Formula; Symmetry; System; Theory; Average phonon linewidth-to-frequency ratio at 300 K from the Boltzmann transport equation with a machine-learned interatomic potential [%]
rhombohedral Bi₆RuO₁₂; R-3, no. 148; temperature: 300; Boltzmann equation in PET-MAD, on a structure that the potential relaxed and DFT didn't; 8.14